{"formula": "trigonal Ti2C", "sg": "R-3m", "case": "(11-20)-oriented surface, 4.6 Å thin film", "xc": "DFT (LDA)", "DOS within ~0.2 eV of EF [states/eV per atom]": 1.001}
{"formula": "B20 RhGe", "case": "(001)-oriented surface, 4.9 Å thin film", "xc": "DFT-r2SCAN", "remark": "doubtful", "DOS within ~0.2 eV of EF [states/eV per atom]": 0.333}
{"formula": "LiFeAs", "case": "(100) thin film, thickness ≈ 8 Å, Cd substituted for the outermost Li", "xc": "DFT-PBE", "DOS within ~0.2 eV of EF [states/eV per atom]": 0.671, "spin polarization near EF [%]": -11.79, "largest on-site spin moment [μB]": 2.175}
{"formula": "PtPdGe2", "sg": "Pmn21", "case": "(100) surface, 3.7 Å film", "xc": "AM05", "DOS within ~0.2 eV of EF [states/eV per atom]": 0.423}
{"formula": "Sr2CuO4", "sg": "I4/mmm", "case": "(001)-oriented surface, 12.4 Å thin film", "xc": "PBE+D3(BJ)", "remark": "doubtful", "DOS within ~0.2 eV of EF [states/eV per atom]": 0.414}
{"formula": "TiSi", "case": "(100) film, about 11 Å thick, with Hf for the outermost Ti", "xc": "LDA (VWN)", "remark": "doubtful", "DOS within ~0.2 eV of EF [states/eV per atom]": 0.600}
{"formula": "MoNbAs2", "sg": "P-3m1", "case": "(10-10)-oriented surface, 5.8 Å thin film", "xc": "DFT-PBE", "DOS within ~0.2 eV of EF [states/eV per atom]": 0.951}
{"formula": "YInN2", "sg": "P4/mmm", "case": "(110) surface, 7.2 Å film", "xc": "DFT-PBEsol", "remark": "doubtful", "DOS within ~0.2 eV of EF [states/eV per atom]": 0.080}
{"formula": "AlB2-type VB2", "case": "(11-20)-oriented surface, 7.5 Å thin film", "xc": "DFT-r2SCAN", "DOS within ~0.2 eV of EF [states/eV per atom]": 0.323}
{"formula": "In", "case": "(110) thin film, thickness ≈ 13 Å, W substituted for the outermost In", "xc": "DFT-r2SCAN", "DOS within ~0.2 eV of EF [states/eV per atom]": 1.002}
{"formula": "TlGaSeTe", "sg": "P-3m1", "case": "sheet, 1 layer", "xc": "PBE+D3(BJ)", "DOS within ~0.2 eV of EF [states/eV per atom]": 0.102}
{"formula": "NiAs-type SnCu", "xc": "DFT-PBE", "DOS within ~0.2 eV of EF [states/eV per atom]": 0.329, "mean carrier speed at the Fermi energy [10⁵ m/s]": 11.57}
{"formula": "TiNbGe4", "sg": "Amm2", "case": "(010)-oriented surface, 3.7 Å thin film", "xc": "DFT-r2SCAN", "DOS within ~0.2 eV of EF [states/eV per atom]": 0.559}
{"formula": "Co5Ni", "sg": "P2/m", "case": "(001)-oriented surface, 12.0 Å thin film", "xc": "DFT (LDA)", "DOS within ~0.2 eV of EF [states/eV per atom]": 1.169, "spin polarization near EF [%]": -71.58, "largest on-site spin moment [μB]": 1.698}
{"formula": "NiCuAl2", "sg": "Imm2", "case": "(100) surface, 4.1 Å film", "xc": "DFT-PBEsol", "remark": "doubtful", "DOS within ~0.2 eV of EF [states/eV per atom]": 0.634}
{"formula": "rock-salt HfC", "sg": "Fm-3m", "case": "(001) surface, 16.1 Å film", "xc": "DFT-PBEsol", "DOS within ~0.2 eV of EF [states/eV per atom]": 0.130}
{"formula": "NbW", "sg": "Cmmm", "case": "(010)-oriented surface, 9.0 Å thin film", "xc": "DFT-PBEsol", "DOS within ~0.2 eV of EF [states/eV per atom]": 0.857}
{"formula": "NaCl-type ScS", "case": "(001)-oriented surface, 7.7 Å thin film", "xc": "DFT-PBE", "DOS within ~0.2 eV of EF [states/eV per atom]": 0.465}
{"formula": "NiSi", "sg": "Pmmn", "xc": "DFT-PBE", "DOS within ~0.2 eV of EF [states/eV per atom]": 0.271, "mean carrier speed at the Fermi energy [10⁵ m/s]": 5.742}
{"formula": "CrB-type BaPb", "case": "(001)-oriented surface, 14.4 Å thin film", "xc": "AM05", "DOS within ~0.2 eV of EF [states/eV per atom]": 0.554}
{"formula": "CoNiGeSi", "sg": "Pmc2_1", "case": "(010)-oriented surface, 17.7 Å thin film", "xc": "DFT-PBE", "DOS within ~0.2 eV of EF [states/eV per atom]": 0.374}
{"formula": "TaNb2N3", "sg": "P-62m", "case": "(10-10)-oriented surface, 13.4 Å thin film", "xc": "DFT-PBE", "DOS within ~0.2 eV of EF [states/eV per atom]": 0.367}
{"formula": "Al2CoCu", "sg": "P4/mmm", "case": "(110)-oriented surface, 4.0 Å thin film", "xc": "DFT-PBE", "DOS within ~0.2 eV of EF [states/eV per atom]": 0.840}
{"formula": "BaMn2P2", "sg": "I4/mmm", "case": "(101) surface, 3.6 Å film", "xc": "DFT-PBE", "DOS within ~0.2 eV of EF [states/eV per atom]": 0.897, "spin polarization near EF [%]": -55.99, "largest on-site spin moment [μB]": 2.888}